Calculated properties

LaY5P6 [C2/m, #12]; DFT (r2SCAN); P–neighbour distance averaged over the 6 closest atoms: 2.875 Å
Sc4As2PS [Imma, #74]; DFT (r2SCAN); P–neighbour distance averaged over the 6 closest atoms: 2.686 Å